## InAl2P2Sb (Cm)
AM05 results
remark: doubtful
hole mass (harmonic mean over directions): 0.209 m_e

## RbKNaSb (P63mc)
rSCAN results
hole mass (harmonic mean over directions): 0.757 m_e

## Cs<sub>2</sub>KInBr<sub>3</sub>Cl (Pm)
HLE16 results
remark: doubtful
hole mass (harmonic mean over directions): 2.380 m_e

## Tl<sub>3</sub>PS<sub>3</sub> (R3m)
r2SCAN meta-GGA results
hole mass (harmonic mean over directions): 0.672 m_e

## Pb<sub>3</sub>ZnS<sub>3</sub>Te (R3m)
DFT (PBEsol) results
hole mass (harmonic mean over directions): 0.399 m_e
shear modulus (Hill average): 13.68 GPa
Young's modulus (Hill average): 36.54 GPa
elastic constant C11: 75.65 GPa
elastic constant C12: 48.96 GPa

## NaF<sub>3</sub> (R-3m)
DFT (PBEsol) results
remark: doubtful
hole mass (harmonic mean over directions): 5.773 m_e

## Na<sub>2</sub>AlF<sub>5</sub> (P4/mmm)
MS0 results
remark: doubtful
hole mass (harmonic mean over directions): 3.181 m_e

## RbKLi<sub>2</sub>Se<sub>2</sub> (P4mm)
r2SCAN meta-GGA results
remark: doubtful
hole mass (harmonic mean over directions): 1.005 m_e